Simulation summary

Compound	Symmetry	System	Method	Band gap of the bands used, in HSE06 with spin-orbit coupling [eV]
ZrSnTe3	Pnma, #62	-	r2SCAN's bands fitted to HSE06's (with spin-orbit coupling)	0.44
stannite-type Ag2ZnSnS4	-	-	r2SCAN's bands fitted to HSE06's (with spin-orbit coupling)	1.33
Cs2NaNi3RhTe6	R-3m, #166	temperature: 300, bands: hse06, carriers: holes, doping: 19	r2SCAN's bands fitted to HSE06's (with spin-orbit coupling)	1.04
RbNbSe3	P212121	temperature: 600, bands: hse06, carriers: electrons, doping: 19	r2SCAN's bands fitted to HSE06's (with spin-orbit coupling)	0.93
Sb2TeSe2	R3m	temperature: 600, bands: hse06, carriers: electrons, doping: 19	r2SCAN's bands fitted to HSE06's (with spin-orbit coupling)	0.14
CuAu2TaTe4	P-42m, #111	temperature: 600, bands: hse06, carriers: electrons, doping: 19	r2SCAN's bands fitted to HSE06's (with spin-orbit coupling)	1.40
Ag2In2Te3Se	C2	temperature: 900, bands: hse06, carriers: holes, doping: 19	r2SCAN's bands fitted to HSE06's (with spin-orbit coupling)	0.76
Ge4SbTe4	P3m1, #156	temperature: 300, bands: hse06, carriers: electrons, doping: 19	r2SCAN's bands fitted to HSE06's (with spin-orbit coupling)	0.18
CsGaP2	P212121, #19	-	r2SCAN's bands fitted to HSE06's (with spin-orbit coupling)	2.46
HgCd2ZnSb4	Pc	-	r2SCAN's bands fitted to HSE06's (with spin-orbit coupling)	0.35
Mg3CdSb8	C222	-	r2SCAN's bands fitted to HSE06's (with spin-orbit coupling)	1.23
Na2ZnSn4Ge	Cc	temperature: 600, bands: hse06, carriers: holes, doping: 19	r2SCAN's bands fitted to HSE06's (with spin-orbit coupling)	0.63